DFT results

Crystal; Space group; Functional; Remark; Result
K2NiF4-type rubidium tetrafluorozincate; -; r²SCAN; -; VB1–VB2 splitting 0.07 eV
RuNb3Ta4; P4/mmm; r²SCAN; -; "density of states at the Fermi level with spin-orbit coupling 0.94 per eV per atom; cohesive energy including spin-orbit coupling 7.05 eV atom⁻¹"
Ca3SbP; R3c; r2SCAN+rVV10 shifted to the HSE06 gap; -; "n⊥c (λ = 589 nm) 3.46; refractive index along the c axis at 589 nm 3.51"
Cs2H2Te; C2/c; r2SCAN+rVV10; -; "energy above hull (E_hull) 0.0 meV/atom; E_coh per atom 2.52 eV atom⁻¹; density 3.83 g/cm³; formation energy with SOC -0.768 eV atom⁻¹"
Fe4WTi; F-43m; r²SCAN; -; "bare plasma frequency ωpl 3.67 eV; Fermi velocity vF (rms) 2.41 ×10⁵ m/s; ρλ 9.76 ×10⁻¹⁶ Ω m²; transport spin polarization Pt -12 %"
K2TeS3 (potassium trithiotellurite); P2_1/c; HSE; -; "calculated minimum direct band gap 3.27 eV; calculated band gap in the presence of spin-orbit coupling 3.20 eV; calculated Eg^dir (with SOC) 3.21 eV"
Bi3O4F; C2/m; r2SCAN+rVV10; -; "shortest Bi–O distance 2.11 Å; shortest Bi–F distance 2.50 Å"
HfLaGe; I4/mmm; r²SCAN; -; "volume magnetization μ0M 0.25 T; DOS spin polarization at EF 18 %"
V2ThCdO8; I-4m2; r²SCAN; -; cell volume per atom 14 Å³/atom
MgTi2V; P4/mmm; r²SCAN; -; "bare intraband plasma frequency ħω_p 2.65 eV; lowest of the three principal unscreened plasma energies 2.04 eV; lowest bulk plasmon energy 14.59 eV; αs (opaque sample) 44 %; light transmittance τv of a 10 nm layer 23 %; spectral width of the hyperbolic regime 0.00 eV"
SnMgBa2S5; Cmc2_1; r2SCAN+rVV10; -; barycentre of the filled part of the S 3p band referenced to the valence band edge Ev -1.77 eV
A-site-ordered perovskite Fe4Cu3NdO12; -; HSE; 4f levels left out; calculated band gap Eg 2.1 eV
Ba2MnScO6; Fm-3m; r2SCAN+U; -; "mean Bader basin volume V_Bader of Ba 20.8 Å^3; mean Bader basin volume V_Bader of Mn 6.7 Å^3; mean Bader basin volume V_Bader of Sc 8.3 Å^3; mean Bader basin volume V_Bader of O 12.4 Å^3"
RbGaSiO4; P31c; r²SCAN; -; "n(Rb 4p) per atom summed over filled states 5.9; barycentre of the filled part of the Rb 4p band referenced to the valence band edge Ev -8.39 eV; n(Ga 4s) per atom summed over filled states 0.4; barycentre of the filled part of the Ga 4s band referenced to the valence band edge Ev -6.47 eV; n(Ga 4p) per atom summed over filled states 0.8; barycentre of the filled part of the Ga 4p band referenced to the valence band edge Ev -3.76 eV"
Ca2Ni3Cu4; Fmmm; r²SCAN; -; ρλ figure of merit along the worst transport axis 19.1 ×10⁻¹⁶ Ω m²
RuPbAg2Cl8; P-1; r2SCAN+rVV10; -; absolute value of the spin moment μS at the Ru site (SOC included) 1.10 μ_B
FeMnMg30O32; P4/mmm; r2SCAN+U; -; calculated band gap Eg 3.4 eV
Mn4YB4; P2/c; r²SCAN; -; magnetic moment 0.0 μB per atom
ScHf2Zr4; R-3m; r²SCAN; -; "bare intraband plasma frequency ħω_p 3.14 eV; lowest of the three principal unscreened plasma energies 2.37 eV; lowest bulk plasmon energy 16.06 eV; plasmonic quality factor −ε1/ε2 at 633 nm 0.06; αs (opaque sample) 39 %; light transmittance τv of a 10 nm layer 18 %"
PbNaFrF6; P312; r²SCAN; -; "mean Bader basin volume V_Bader of Fr 43.0 Å^3; mean Bader basin volume V_Bader of Na 8.4 Å^3; mean Bader basin volume V_Bader of Pb 13.3 Å^3; mean Bader basin volume V_Bader of F 18.5 Å^3"
Ra2AsCl; R-3m; r2SCAN+rVV10; -; me* 0.47 m_e
PtLaO3; Pbcm; r²SCAN; -; "G-modulus 46.6 GPa; modulus of elasticity 123 GPa; Poisson's ratio 0.32; density 8.47 g/cm³; bulk modulus under hydrostatic loading 111 GPa; elastic anisotropy (universal index) 0.46"
Pt3Pd2B2; C2/m; r²SCAN; -; "bare intraband plasma frequency ħω_p 5.12 eV; lowest of the three principal unscreened plasma energies 4.70 eV; lowest bulk plasmon energy 21.68 eV; plasmonic quality factor −ε1/ε2 at 633 nm 0.27; αs (opaque sample) 39 %; light transmittance τv of a 10 nm layer 29 %"
Mg2NiGa3; Cmcm; r²SCAN; -; "C44 45.7 GPa; C55 22.1 GPa; C66 36.8 GPa"
UTl3Te4; P2/c; r2SCAN+rVV10; -; "n(Tl 6s) per atom summed over filled states 1.9; barycentre of the filled part of the Tl 6s band referenced to the valence band edge Ev -4.67 eV; n(Tl 6p) per atom summed over filled states 1.1; n(U 6d) per atom summed over filled states 2.7; n(U 5f) per atom summed over filled states 2.9; barycentre of the filled part of the U 5f band referenced to the valence band edge Ev -0.98 eV"
FeNiF4; Pnc2; r2SCAN+U; -; hole mass along the a-axis 21 m_e
Bi2Mg4RbAs; P4/mmm; r2SCAN+rVV10; -; "shortest Mg–As distance 2.86 Å; shortest Mg–Bi distance 2.86 Å; shortest Rb–Bi distance 3.92 Å"
Sc4CBiSb; Cmcm; r²SCAN; -; "C11 151 GPa; C12 39.9 GPa; C13 39.8 GPa; C22 166 GPa; C23 39.9 GPa; C33 151 GPa"
PdCs2I6; I4/mmm; r2SCAN+rVV10; -; "effective mass of electrons in the (001) plane 0.97 m_e; conduction-band effective mass along c 0.073 m_e"
Y3Te2; R-3m; r2SCAN+rVV10; -; "mean Bader basin volume V_Bader of Y 25.0 Å^3; mean Bader basin volume V_Bader of Te 39.3 Å^3"
Al3Hf2C4; P6_3/mmc; r²SCAN; -; "Fermi-level DOS projected onto Hf 5d orbitals (per eV per Hf atom) 0.27; Fermi-level DOS projected onto Al 3p orbitals (per eV per Al atom) 0.009; Fermi-level DOS projected onto C 2p orbitals (per eV per C atom) 0.053"
NpK3F6; P2_1/c; r2SCAN+U; -; "shortest Np–F distance 2.30 Å; shortest K–F distance 2.55 Å"